Simulation summary

Formula; Space group; System; Theory; Remark; Result
Ti2ZnN; P63/mmc; -; optB88-vdW; -; density of states within about 0.4 eV of the Fermi level 0.575 states/eV per atom
BiFe2LaO6; #155; -; PBEsol; -; magnetic moment 0.60 μB per atom
Ag2ZnSnS4; I-42m; Cr substituting for Ag, 25% Cr; r2SCAN; -; "net spin moment of the cell 4.942 μB; largest spin moment on one atom 3.821 μB"
ordered In0.375Ga0.25Al0.375P; #6; Tl atom occupying an In lattice site (site 2 of 3), Tl doping level: 8.33%; DD-r2SCANH; -; "theoretical widest gap near the Fermi level 2.200 eV; theoretical gap between filled and empty levels 2.200 eV"
CoMoNi2; #139; (100) facet, film thickness 8.7 Å; HSE06; doubtful: it includes the strain energy of another functional's geometry; surface energy 2.90 J/m²
FeMnSi2Y; #119; -; PET-OMat-S (machine-learned potential); -; "elastic constant C44 78.93 GPa; Poisson's ratio (Hill average) 0.274; longitudinal speed of sound in a polycrystal 6.223 km/s; transverse speed of sound in a polycrystal 3.470 km/s; elastic Debye temperature 463.0 K"
IrCo2Al4; R-3m; (0001) surface, 12.9 Å film; HSE06; doubtful: it includes the strain energy of another functional's geometry; surface energy 1.92 J/m²
Ca2In8Rh; #123; neutral In vacancy defect (site 3 of 3), 33-atom supercell, elemental reference states; r2SCAN+D3(BJ)-ATM; doubtful; formation energy 1.24 eV
beta-TeI; C2/m; -; rVV10; -; hole mass (harmonic mean over directions) 0.938 m_e
O8Sn3Sr2; #12; (110) facet, film thickness 11.1 Å; SevenNet-l3i5 (machine-learned potential); -; surface energy 0.91 J/m²
ordered Hg0.75Zn0.25Se; #121; Tl atom occupying a Hg lattice site (site 2 of 2), 1 of 12 replaced; r2SCAN+D3(BJ)-ATM+SOC; -; substitution energy 0.48 eV
WMo3Se3Te5; P1; Sb substituting for Te (site 2 of 5), 1 in 10; HSE06; doubtful: it includes the strain energy of another functional's geometry; substitution energy 1.32 eV
Sc6Rh5Ge; Immm; (001) surface, 20.5 Å film; LDA; doubtful: it includes the strain energy of another functional's geometry; surface energy 1.93 J/m²
AgTi4Zn; #123; (110) facet, film thickness 4.2 Å; HSE06; -; density of states within about 0.2 eV of the Fermi level 0.817 states/eV per atom
Cd3Zn3SSe5; P1; -; PBEsol; -; "theoretical widest gap near the Fermi level 0.856 eV; theoretical gap between filled and empty levels 0.856 eV"
AgBaCuSb2; #129; neutral Sb vacancy defect (5-fold site), 30-atom supercell, elemental reference states; LDA; doubtful: it includes the strain energy of another functional's geometry; formation energy 2.77 eV